With HSE06, we obtain for S2SeTeZn4 (#156) a calculated largest energy gap near the Fermi level of 1.262 eV and a calculated highest occupied to lowest unoccupied eigenvalue gap of 1.262 eV.
With r²SCAN+rVV10, we obtain for As2S3Sc6Se (#5) (remark: doubtful: it includes the strain energy of another functional's geometry) an energy of mixing ΔE_mix (reference states: Sc3AsSe2 and Sc3AsS2, both in space group Immm) of 1.977 meV atom⁻¹.
With PBEsol, we obtain for Cu-site Fe (FeCu) in stannite-type copper zinc germanium selenide (1 in 8) (remark: doubtful: the moment doesn't fit the electron count, so bands are partly filled on this k-mesh) a net spin magnetisation per cell of 3.37 μB and a largest atomic spin magnetic moment of 2.832 μB.
With MACE-MPA-0 (machine-learned potential), we obtain for the (1 0 0) surface of Fe2Pd5Pt2 (#12) (8.2 Å film) a specific surface energy of 1.79 J m-2.
With MS0, we obtain for the (11-20) surface of Sc2SbTe (R3m) (8.1 Å film) an electronic DOS in a window of about ±0.2 eV centered on the Fermi energy of 0.560 states/eV per atom.
With r2SCAN, we obtain for neutral antisite Ni on the Al sublattice (NiAl) (6-fold site) in Al8Ni6Zn (#148) (60-atom cell) an electronic DOS in a window of about ±0.4 eV centered on the Fermi energy of 0.378 states/eV per atom.
Calculations on the (1 1 0) surface of AsBaCu (#109) (4.7 Å film) with PBEsol yield a specific surface energy of 0.65 J m-2.
Calculations on a neutral As-on-In antisite (site 8 of 8) in In8PAs3Sb4 (Pm) (32-atom cell) with r2SCAN yield a mean outward displacement of first-shell atoms from the defect site of -0.036 Å and a largest atomic shift in the host crystal of 0.080 Å.
With HISS, we obtain for the (1 1 0) surface of PdZn2Zr3 (#123) (9.4 Å film) an electronic DOS in a window of about ±0.2 eV centered on the Fermi energy of 0.763 states/eV per atom.
Calculations on CrBr2 (P42/mnm) with PBEsol (remark: doubtful: it relaxed to a cell whose proportions differ from the given one's by over 8%) yield a largest atomic spin magnetic moment of 3.669 μB.
Calculations on a neutral C vacancy defect (Va_C) (next to 2 Ti, 3 V and 1 Zr) in C6Ti2V3Zr (#2) (24-atom cell, from the pure elements) with HSE06 (remark: doubtful: it includes the strain energy of another functional's geometry) yield a formation energy of 0.16 eV.
Calculations on GeNaSi5 (#36) with PBEsol yield a volumetric mass density of 2.900 g/cm3, an avg. NN distance r_NN of 2.488 Å, a cell parameter a of 4.164 Å, a unit-cell parameter b of 10.56 Å, a cell parameter along the c axis of 12.30 Å and an average nearest-neighbor distance around Si (CN = 4) of 2.385 Å.
With HSE12s, we obtain for GePb5Se6 (#189) a cell volume per atom of 28.2 Å3/atom.
With HSE12s, we obtain for the (1 0 0) surface of FeIr2 (#12) (18.6 Å film) (remark: not the ground state) a calculated E_g of 0.00 eV.
With HSE06, we obtain for Se-site Te (TeSe) (site 2 of 2) in Cd5S8Se2Zn5 (#8) (1 in 4) a calculated largest energy gap near the Fermi level of 1.828 eV and a calculated highest occupied to lowest unoccupied eigenvalue gap of 1.828 eV.
With HSE06+D3, we obtain for a 2D sheet of S2Se4Sn2Zr (#8) (1 layer) an avg. NN distance r_NN of 2.614 Å, a thickness excluding van der Waals radii of 3.280 Å, a cell parameter a of 3.743 Å and a unit-cell parameter b of 19.64 Å.
Calculations on the (10-11) surface of Co6Ti7 (#166) (12.5 Å film) with MEAM (force field) yield a specific surface energy of 2.76 J m-2.
Calculations on the (11-20) surface of Ga4HgP4Se (#160) (3.9 Å film) with HSE06 yield an avg. NN distance r_NN of 2.330 Å, a vertical distance between the film's topmost and bottommost nuclei of 2.643 Å and a shortest interatomic distance of 2.292 Å.
Calculations on the (001) surface of CsVSe2 (C2/c) (5.3 Å film) with PBEsol+SOC yield a largest atomic spin magnetic moment of 1.886 μB and a max. abs. orbital moment on a single atom of 0.036 μB.
With r2SCAN, we obtain for GePRu2Sr (#107) a cell parameter a of 4.168 Å and a cell parameter along the c axis of 10.63 Å.
With BEEF-vdW, we obtain for Hf-site vanadium in B4HfTa (#191) (1 in 4) a substitutional energy of 1.29 eV.
Calculations on BrI3Mg2 (#6) with HSE06+D3 yield a calculated minimum direct band gap of 4.541 eV and a m_h* (harmonic average over directions) of 0.681 m_e.
With SOGGA11, we obtain for Al-site Ni (NiAl) (site 1 of 3) in Al4Ca2CuPt3 (#21) (1 in 12) (remark: doubtful: it includes the strain energy of another functional's geometry) a substitutional energy of 1.42 eV.
Calculations on PSc3 (#62) with r2SCAN yield a cell parameter a of 6.786 Å, a unit-cell parameter b of 8.439 Å and a cell parameter along the c axis of 5.767 Å.
With r2SCAN, we obtain for W-site vanadium in B2 MoW (1 in 16) a substitutional energy of -0.57 eV.
With r2SCAN, we obtain for Ti2NbCo4Ag (P2/m) (remark: doubtful) an electronic DOS in a window of about ±0.4 eV centered on the Fermi energy of 0.602 states/eV per atom, a spin polarization ratio near the Fermi energy of 19.92 %, a largest atomic spin magnetic moment of 1.294 μB and an energy of mixing ΔE_mix (reference states: Ti3Co4Ag and Nb3Co4Ag, both in space group R-3m) of -44.37 meV atom⁻¹.
With r2SCAN, we obtain for BaCoF6 (#166) a magnetic moment of 0.62 μB/atom.
Calculations on the (1 1 0) surface of Br3CsIn (#225) (12.1 Å film) with HSE06 yield an avg. NN distance r_NN of 2.957 Å, a vertical distance between the film's topmost and bottommost nuclei of 11.63 Å and a shortest interatomic distance of 2.595 Å.
Calculations on B6MnV (#8) with revTPSS yield a calculated E_g of 0.00 eV.
Calculations on a neutral B interstitial (B_i) in AuCo2Se4 (#141) (28-atom cell, from the pure elements) with PET-OMat-S (machine-learned potential) yield a formation energy of 1.37 eV.
With r2SCAN, we obtain for Sr2Pd6Sn (C2/m) a formation energy from the elements of -0.61 eV/atom.
Calculations on F6Li2Nb (#162) with PBEsol yield a formation energy from the elements of -2.97 eV/atom.